K<sub>3</sub>TlMn<sub>2</sub>Br<sub>9</sub> (space group P-3m1, No. 164) / r2SCAN+U+rVV10 / N_6s(E<sub>F</sub>) of Tl in states/(eV·Tl atom): 0.65 / N_6p(E<sub>F</sub>) of Tl in states/(eV·Tl atom): 0.001 / N_3d(E<sub>F</sub>) of Mn in states/(eV·Mn atom): 0.072 / N_4p(E<sub>F</sub>) of Br in states/(eV·Br atom): 0.096
CoSn<sub>4</sub> (space group Fdd2, No. 43), 119Sn Mössbauer spectrum / r2SCAN / average isomer shift relative to CaSnO<sub>3</sub> or SnO<sub>2</sub>: 2.41 mm/s
HfTiNbPt (space group P4mm, No. 99) / r2SCAN / imaginary dielectric function ε<sub>2</sub> (interband only) at 0.5 eV: 78 / imaginary dielectric function ε<sub>2</sub> (interband only) at 0.75 eV: 62 / imaginary dielectric function ε<sub>2</sub> (interband only) at 1 eV: 45 / imaginary dielectric function ε<sub>2</sub> (interband only) at 1.25 eV: 34 / imaginary dielectric function ε<sub>2</sub> (interband only) at 1.5 eV: 31 / imaginary dielectric function ε<sub>2</sub> (interband only) at 2 eV: 24
hexagonal NiSe (space group P63/mmc) / r2SCAN / closest Ni–Se contact distance: 2.53 angstrom
Tl2SeBr6 (space group I4/m) / r2SCAN with spin–orbit coupling / VB split-off energy: 0.26 eV / spin splitting of the valence band: 0.00 meV / VB spin-splitting coefficient α: 0.00 eV Å / conduction-band spin splitting Δ<sub>c</sub>: 0.00 meV / spin-splitting coefficient α for conduction electrons: 0.00 eV Å
Zr8O3N (space group C2/m) / r2SCAN / elastic constant C<sub>44</sub>: 116 GPa / elastic constant C<sub>55</sub>: 92.9 GPa / elastic constant C<sub>66</sub>: 94.4 GPa / elastic constant C<sub>15</sub>: -1.3 GPa / elastic constant C<sub>25</sub>: -32.1 GPa / elastic constant C<sub>35</sub>: 32.1 GPa
Rb<sub>4</sub>SnBr<sub>6</sub> (space group R-3c, No. 167) / r2SCAN+rVV10 / energy above the convex hull: 2 meV/atom / atomisation energy per atom: 3.12 eV/atom / mass per unit volume: 3.84 g/cm3 / DFT+SOC formation energy: -1.687 eV/atom
BiCoSnO<sub>5</sub> (space group C2/c, No. 15) / r2SCAN+U / m<sub>e</sub>* (DOS): 10 mₑ / effective density of states in the conduction band at 300 K: 8.2e+20 cm^-3 / energy difference from the first conduction band to the next with the same spin: 0.01 eV / effective mass of a hole (m*<sub>h</sub>): 4.1 mₑ / m*<sub>DOS</sub>,h: 5.2 mₑ / N<sub>v</sub> at 300 K: 3e+20 cm^-3
SrAg<sub>2</sub>SnSe<sub>4</sub> (space group I222, No. 23) / r2SCAN+rVV10 shifted to the HSE06 gap / theoretical absorption onset energy minus bandgap: 1.16 eV / direct optical absorption onset E<sub>onset</sub> at 10 μm⁻¹: 2.50 eV / linear absorption coefficient (direct transitions, 589 nm): 2.7 per μm / maximum theoretical PV efficiency for a 0.5-micrometer-thick absorber (direct absorption only): 7.5 %
Na<sub>4</sub>V<sub>2</sub>(PO<sub>4</sub>)<sub>3</sub> (space group Cc, No. 9) / HSE06 / theoretical electronic band gap: 0.08 eV
CaPd2 (space group P63/mmc) / r2SCAN / n(Pd 4d) per atom summed over filled states: 9.5 / occupied Pd 4d band centre relative to E<sub>F</sub>: -2.75 eV
Mg6Rh5Zn (space group Immm) / r2SCAN / closest Mg–Rh contact distance: 2.63 angstrom / closest Mg–Zn contact distance: 2.76 angstrom
Ba<sub>3</sub>P<sub>2</sub>O<sub>2</sub>S<sub>6</sub> (space group P-3m1, No. 164) / r2SCAN+rVV10 / bandgap pressure coefficient α<sub>P</sub>: -47.4 meV/GPa / theoretical dE_g/d ln V: 1.72 eV / theoretical V(∂E<sub>g</sub>^dir/∂V): 1.72 eV / B: 36.4 GPa
Ti4GaGeN2 (space group P-6m2) / r2SCAN / spectral position of the reflectivity minimum: 700 nm / minimum reflectance of the dip: 50 %
Mo3Se4S2 (space group P3m1) / r2SCAN with spin–orbit coupling / SOC-corrected r2SCAN band gap: 0.53 eV
Na<sub>3</sub>Mn<sub>2</sub>Cl<sub>8</sub> (space group C2/m, No. 12) / HSE06 / theoretical single-spin-channel band gap: 5.23 eV